r²SCAN run on (11-20)-oriented TaMo2C surface (P63/mmc, hexagonal), 4.5 Å film finished: workfunction = 3.92 eV
TPSS run on rock-salt HfC (Fm-3m), Cd substituting for Hf, 1 in 16 finished: electronic DOS in a window of about ±0.4 eV centered on the Fermi energy = 0.222 states/eV per atom
HSE06 run on Zr5TaRu8Al2 (P2/m, monoclinic) finished: calculated bandgap = 0.00 eV
HSE06+D3 run on PtS2Cl2 (C2/m, monoclinic) finished: cell volume per atom = 21.1 Å3/atom
PBEsol run on Al7P5As2 (R3m, rhombohedral), Te(As) (site 1 of 2), 1 in 8 finished: calculated largest energy gap near the Fermi level = 1.174 eV, calculated electronic gap between occupied and empty levels = 0.000 eV
r²SCAN run on BaYCuSe3 (P21/m, monoclinic) finished: conduction-band effective mass = 0.53 m_0
r²SCAN run on (0001)-oriented Pt2AgTe3 surface (P-3m1, trigonal), 5.2 Å film finished: ionization potential = 4.78 eV
r²SCAN+D3(BJ)-ATM run on ordered In0.6Ga0.4Te (C2/m, monoclinic), neutral Te(Ga), 30-atom cell, from the pure elements finished: E_f = 0.88 eV
MACE-MPA-0 (machine-learned potential) run on CdZn5O6 (C222, orthorhombic), neutral V(Zn) (site 2 of 3), 24-atom cell, from the pure elements finished: E_f = 4.92 eV
r²SCAN run on Ag2In3Bi (Fmm2) finished: cell volume per atom = 23.7 Å3/atom
HSE06 run on CoNi2, (001)-oriented slab, about 12 Å thick ({111} on the underlying cubic axes), with Cu for the outermost Ni finished: workfunction = 4.59 eV
r²SCAN+D3(BJ) run on ZrTi2TaN4 (P2/m, monoclinic), vanadium incorporated on the Ta sublattice, 1 in 4 finished: electronic DOS in a window of about ±0.4 eV centered on the Fermi energy = 0.390 states/eV per atom, degree of spin polarisation around E_F = 0.74 %, largest atomic spin magnetic moment = 1.735 Bohr magnetons
GAM run on SrMgNiGa (R3m, rhombohedral), Ba(Sr), 1 in 8 (remark: doubtful: it includes the strain energy of another functional's geometry) finished: ΔE_sub = 0.15 eV
PET-OMat-S (machine-learned potential) run on Nb7C3N4 (P-6m2, hexagonal) finished: VRH shear modulus G = 177.7 GPa, Young's modulus (Voigt–Reuss–Hill average) = 443.2 GPa, C11 = 517.1 GPa, C12 = 170.6 GPa, C13 = 142.2 GPa, C33 = 701.2 GPa
HSE06 run on In3Ga2As2Sb3 (Imm2, orthorhombic) finished: calculated electronic gap between occupied and empty levels = 0.171 eV
r²SCAN run on Ca2MgRuO6 (C2/m, monoclinic), neutral V(Ru), 40-atom cell, from the pure elements finished: E_f = 11.29 eV